Calculated properties

We ran rev-vdW-DF2 on CaPdGa11 (P-1, no. 2) and found that its density of states within about 0.4 eV of the Fermi level is 0.358 states/eV per atom.

We ran BEEF-vdW on Au substituting for Ni (site 4 of 4) in RhCoNi4Al6 (Pmm2) (1 in 8) and found that its density of states within about 0.4 eV of the Fermi level is 0.478 states/eV per atom, its spin polarisation near the Fermi level is -5.58 %, its net spin moment of the cell is 1.528 μB and its largest spin moment on one atom is 0.663 μB.

When a neutral molybdenum monovacancy (V_Mo) in Ba2MoO4 (I4/mmm, no. 139) (35 atoms per supercell) is calculated with r2SCAN, the density of states within about 0.4 eV of the Fermi level is 0.303 states/eV per atom.

When a neutral antimony self-interstitial (Sb_i) in MgLa2Ni3Sb4 (P-4m2, no. 115) (30 atoms per supercell) is calculated with PBEsol, the density of states within about 0.4 eV of the Fermi level is 0.447 states/eV per atom.

We ran LDA on AlGaGeO5 (Cmc2_1, no. 36) (remark: doubtful: it includes the strain energy of another functional's geometry) and found that its formation energy is -2.43 eV/atom.

When Mg2Si(111) (Fm-3m, no. 225) (slab thickness = 3.7 Å) is calculated with LDA (remark: doubtful: it includes the strain energy of another functional's geometry), the surface energy is 0.74 J/m2.

When aluminum on the tantalum site (Al_Ta) in M-YTaO4 (1 in every 4 substituted) is calculated with r2SCAN+rVV10, the net spin moment of the cell is 2 μB and the largest spin moment on one atom is 0.623 μB.

When Ta5S8 (C2/m, no. 12) is calculated with rev-vdW-DF2, the density of states within about 0.4 eV of the Fermi level is 0.357 states/eV per atom.

When SrTeH2F4 (P-1, no. 2) is calculated with TASK (remark: doubtful), the electron effective mass is 0.51 m_e.

We ran WC on the (100) surface of Sr3Ga4 (Immm) (10.7 Å film) (remark: doubtful: it includes the strain energy of another functional's geometry) and found that its surface energy is 0.90 J/m2.

When Na2NiSnO4 (P2/m, no. 10) is calculated with r2SCAN, the lattice constant a is 5.340 Å, the lattice constant b is 3.131 Å and the lattice constant c is 5.631 Å.

We ran N12 on CaAg3In(100) (I4mm, no. 107) (slab thickness = 6.2 Å) and found that its density of states within about 0.2 eV of the Fermi level is 0.594 states/eV per atom.